DFT results

Within r2SCAN, TiTe (titanium monotelluride) (space group P63/mmc, no. 194) is found to have a Curie–Weiss temperature of -212 K.
Within r2SCAN, Sc5MgRu6 (space group Immm, no. 71) is found to have a mean Sc Bader volume of 9.9 Å^3, a mean Mg Bader volume of 5.2 Å^3 and a mean Ru Bader volume of 23.0 Å^3.